{"formula": "C5H6O4Zn", "sg": "P2/c, monoclinic", "xc": "r²SCAN+rVV10", "energy above the hull (EAH) [meV atom⁻¹]": 105, "cohesive energy per atom [eV per atom]": 4.81, "crystallographic density D_x [g/cm³]": 2.22}